Calculated properties

crystal	space group	case	functional	result
tetragonal ordered GaSb₀.₅As₀.₅	P4̄m2, #115	-	PET-OMat-S (machine-learned potential)	V/N 27 Å^3/atom
rhombohedral GeBiSbSe₄	R3m, #160	+0.75% biaxial strain in the (0001) plane	DFT (LDA)	D(E) averaged from about 0.2 eV below to about 0.2 eV above EF 0.356 states/eV per atom
hafnium tin selenide HfSnSe₄	-	two-dimensional (2D) nanosheet, -1% uniaxial strain along a shortest lattice vector	optB86b-vdW	electron work function 6.0 eV
Al4P2BiSb	Pmm2	-1.2% uniaxial strain along [010]	DFT-PBEsol	energy difference ΔE with respect to the unstrained lattice 1.080 meV/atom; uniaxial stress (+ tensile, − compressive) -1.152 GPa